## monoclinic Y8ON [C2]
AM05 results
density of states within about 0.2 eV of the Fermi level: 1.332 states/eV per atom

## tetragonal AuNi2V2 [P4/mbm]
DFT-r2SCAN results
density of states within about 0.2 eV of the Fermi level: 0.847 states/eV per atom